the aqueous equilibrium [VO2(C2H4O2)(H2O)3]⁺ + C2H4O2 ⇌ [VO2(C2H4O2)2(H2O)2]⁺ + H2O, ligand, in any protonation state: acetate; PBE0-D3(BJ)/SMD//B3LYP-D4 with no outer waters (remark: not checked against measurements, and ωB97M-V/SMD's mean absolute error on binding constants is 9.3 log units); log10(K_eq) at T = 25 °C -1.9